First-principles data

Formula & Space group & Method & Result \\
\hline
AuCuRhSc & Pmmm, #47 & r2SCAN meta-GGA & electron occupation of the 3d subshell per scandium atom 1.9; Sc 3d-band center vs. EF (occupied states) -3.27 eV; electron occupation of the 4d subshell per rhodium atom 8.5; Rh 4d-band center vs. EF (occupied states) -2.64 eV; electron occupation of the 3d subshell per copper atom 9.7; Cu 3d-band center vs. EF (occupied states) -3.20 eV \\
As3Sc5 & P6_3/mcm, #193 & r2SCAN meta-GGA & maximum spin moment within an atomic sphere 0.26 μ_B \\
Sc(ClO4)2(OH)·H2O & P2_1/c, #14 & r2SCAN+rVV10 & in-plane electron effective mass 17 m_e; electron density-of-states effective mass 21 m_e; Nc at 300 K 2.4e+21 cm⁻³; spacing of the two lowest CBs 0.00 eV; hole density-of-states effective mass 30 m_e; valence-band effective DOS at 300 K 4.1e+21 cm⁻³ \\
GaMn5Ti6 & Immm, #71 & r2SCAN meta-GGA & mean Bader effective charge QB of Ti 1.07 e; mean Bader effective charge QB of Mn -1.04 e; mean Bader effective charge QB of Ga -1.22 e \\
Mg3Si3Sr & Cmcm, #63 & r2SCAN meta-GGA & elastic stiffness constant C11 110 GPa; elastic stiffness constant C12 31.3 GPa; elastic stiffness constant C13 22.6 GPa; elastic stiffness constant C22 123 GPa; elastic stiffness constant C23 30.0 GPa; elastic stiffness constant C33 115 GPa \\
CaGe6Ir4 & I-42m, #121 & r2SCAN meta-GGA & ΔHf -0.5 eV/atom \\
Mn3Pt & P63/mmc & r2SCAN meta-GGA & L* value 78; CIELAB a* 1; CIELAB b* -1; C* value in CIELAB color space 1 \\
LaRbS4U & Imma, #74 & r2SCAN+rVV10 & atomic volume 32 Å3/atom \\